alpha-cristobalite SiO₂ (101) surface carrying 4.9 × 10¹⁴ single silanols/cm², band of the O-H stretch of weakly hydrogen-bonded OH bonded to Si (the higher in wavenumber of 2 such; one mode per cell) at the reacting site after the step O-H* + RuCpEt(CO)2 → O-Ru(C5H5)(CO)2* + C2H6, lateral cell size 1.6 nm² / PBEsol (remark: the product may have lower forms) / avg. bond length (stretching bonds) 0.973 Å
β-Si3N4(10-10) with 4.5 NH2 and 4.5 NH per nm², band of the Si-N stretch of NH2 bonded to Si (3 modes per cell), 1.3 nm² cell / HSE06-D3(BJ) / avg. bond length (stretching bonds) 1.727 Å